Calculated properties

CuCrTe$_2$ in #166, external pressure of 4 GPa / HSE / mean atomic volume 25.7 Å³/atom
V$_4$C$_2$SnPb in #187 / GGA-PBEsol / ΔH$_f$ -0.35 eV per atom
Ta2Mn3Al in P4/mmm / LDA / total magnetic moment per atom 0.26 μB/atom
RbMgP in P4/nmm / GGA-PBEsol / calculated minimum direct band gap 1.636 eV
SrLi$_2$Pd in #63 / r²SCAN / DOS near E$_F$ (about ±0.2 eV) 0.350 states/eV per atom
Ni$_4$AgSe$_8$ in #216, +0.8% [111] uniaxial strain / r2SCAN+rVV10 / DOS near E$_F$ (about ±0.4 eV) 0.540 states/eV per atom / strain-induced change in total energy 0.243 meV/atom / σ (uniaxial, tension positive) 0.503 GPa
AgAu$_2$Sb in #47 / r2SCAN-L / mean atomic volume 22.2 Å³/atom
Cu$_2$CdTiSeS$_3$ in #1 / GGA-PBEsol / mean atomic volume 20.3 Å³/atom
La3Cu4Ga4 in I-43m / PET-OMat-S (machine-learned potential) / lowest ω$_{opt}$(Γ) (< 0 if imaginary) 53.01 1/cm
Zr3Co2Cu in P4/mmm, +1% biaxial strain in the (001) plane, other dimensions held / r²SCAN / average nearest-neighbour interatomic distance 2.772 Å / distance from cobalt to the closest atom in its first coordination shell 2.757 Å / distance from cobalt to the furthest atom in its first coordination sphere 3.232 Å
PbCdS$_2$ in #156, external pressure of 0.5 GPa / PET-MAD-S 1.6 (machine-learned potential) / mean atomic volume 29.5 Å³/atom
Y3NiAg2 in P4/mmm / WC / DOS near E$_F$ (about ±0.2 eV) 0.792 states/eV per atom